Compound; Case; Functional; Remark; Result
amorphous oxide of In and Zn in the atomic ratio 1:3; "O atom (bonded to 4 In; 2.74 Å from the defect) at an O vacancy (charge +2; the missing O was bonded to 2 In and 2 Zn; nearest metals Zn at 2.1 Å, Zn at 2.5 Å, In at 2.5 Å, Zn at 2.9 Å and In at 2.9 Å)"; r2SCAN meta-GGA; "such values missed their lab check; a learned potential made the glass; includes a lasting rearrangement of the glass"; "quadrupole coupling C_Q of ¹⁷O 2.21 MHz; field-gradient asymmetry η 0.82"
amorphous InGaZnO_x (In/Ga/Zn molar ratio 1/4/1); O atom (bonded to 3 Ga at 1.90 to 1.94 Å), defect-free, quenched sample 7; HSE06 on r2SCAN geometries; "such values missed their lab check; a learned potential made the glass"; quadrupole coupling C_Q of ¹⁷O 5.66 MHz
amorphous oxide of Ga and Zn in the atomic ratio 1:2; "O atom (bonded to 1 Ga and 3 Zn; 3.64 Å from the defect) at an O vacancy (charge 0; the missing O was bonded to 1 Ga and 3 Zn; nearest metals Zn at 1.4 Å, Zn at 1.8 Å, Zn at 1.8 Å, Ga at 3.2 Å and Zn at 3.2 Å)"; r2SCAN meta-GGA; "such values missed their lab check; a learned potential made the glass; includes a lasting rearrangement of the glass; the sign means little, as η is near 1"; "quadrupole coupling C_Q of ¹⁷O -2.62 MHz; field-gradient asymmetry η 0.92"
amorphous oxide of In and Ga in the atomic ratio 1:5; O atom (bonded to 3 Ga at 1.82 to 2.00 Å), defect-free, quenched sample 4; r2SCAN meta-GGA; "such values missed their lab check; a learned potential made the glass"; "quadrupole coupling C_Q of ¹⁷O 4.82 MHz; field-gradient asymmetry η 0.77"